Sc$_2$CoGeSi (space group C2/m) was studied in r2SCAN meta-GGA, where its average volume per atom equals 16.4 A^3/atom. Within HSEsol, Ag$_8$In$_8$Te$_7$Se$_8$Br (space group C2) is found to have an average volume per atom of 30.1 A^3/atom. Cu$_2$CdGeTe$_2$Se$_2$ (space group C2) was studied in HSE06 hybrid DFT, where its average volume per atom equals 26.0 A^3/atom. Within r2SCANh, ordered AgIn$_{0.75}$Ga$_{0.25}$Se$_2$O$_8$ (space group C2/m) is found to have an average volume per atom of 14.2 A^3/atom.